Simulation summary

ordered Ge2.5Si0.5N4 (Pm, No. 6); DFT-PBEsol (remark: doubtful); energy of formation -0.30 eV per atom
AgLaTiO4 (I4mm, No. 107); r²SCAN+rVV10 (remark: doubtful: it includes the strain energy of another functional's geometry); energy of formation -2.90 eV per atom
Sn2C3 (R3m, No. 160); rev-vdW-DF2; energy of formation 1.27 eV per atom
MgInGaSnN4 (Pm, No. 6); DFT (LDA); energy of formation -0.51 eV per atom
CuCdO2 (P3m1, No. 156); DFT (LDA); energy of formation -0.80 eV per atom
Al2PBr (R3m, No. 160); DFT (r2SCAN) (remark: doubtful: it includes the strain energy of another functional's geometry); energy of formation -0.31 eV per atom
TaC (P-62m, No. 189); DFT (r2SCAN) (remark: doubtful: it includes the strain energy of another functional's geometry); energy of formation -0.22 eV per atom [experiment: TaC (Fm-3m): formation enthalpy = -144.1 kJ/mol (298 K)]
Pb2CGe (Cm, No. 8); DFT-PBEsol; energy of formation 0.99 eV per atom
CrNbS4 (Cmmm, No. 65); DFT-PBEsol; energy of formation -0.76 eV per atom
ordered Mg0.2Zn0.8S (R3m, No. 160); PBE+D4 (remark: doubtful: it includes the strain energy of another functional's geometry); energy of formation -1.04 eV per atom
BVC2 (P63mc, No. 186); RPBE; energy of formation 0.36 eV per atom
ordered Ga0.5In0.5P (C2/m, No. 12); DFT-PBE; energy of formation 0.00 eV per atom
ordered Co2Ge0.5Si0.5 (Pmc21, No. 26), spins ferromagnetic; rVV10 (remark: doubtful: it includes the strain energy of another functional's geometry); energy of formation -0.21 eV per atom
CsLuSeTe (Pmm2, No. 25); PET-OMat-S (machine-learned potential); energy of formation -1.29 eV per atom
HfWO5 (Pmn21, No. 31); DFT-PBEsol (remark: doubtful: it includes the strain energy of another functional's geometry); energy of formation -2.67 eV per atom
FeWSn2 (P21, No. 4); PET-OMat-S (machine-learned potential); energy of formation 0.40 eV per atom
Zr4Nb2C3N3 (P-3m1); DFT-PBE (remark: doubtful: it includes the strain energy of another functional's geometry); energy of formation -1.22 eV per atom
Mg2TiSiO6 (R3, No. 146); DFT-PBE; energy of formation -2.79 eV per atom
ZnSn2O3, sheet; DFT (LDA) (remark: doubtful: it includes the strain energy of another functional's geometry); energy of formation -1.39 eV per atom
YScGaN3 (C2/m, No. 12); MS2 (remark: doubtful: it includes the strain energy of another functional's geometry); energy of formation -1.24 eV per atom
ordered Ga0.25In0.75P0.5Sb0.5 (R3m, No. 160); DFT-PBE; energy of formation -0.10 eV per atom
VMoN2 (P-6m2, No. 187); DFT-PBEsol (remark: doubtful: it includes the strain energy of another functional's geometry); energy of formation -1.05 eV per atom
CoAl2 (P-3m1, No. 164); rVV10; energy of formation -0.22 eV per atom
PbHgS2 (R3m, No. 160); DFT (LDA); energy of formation -0.26 eV per atom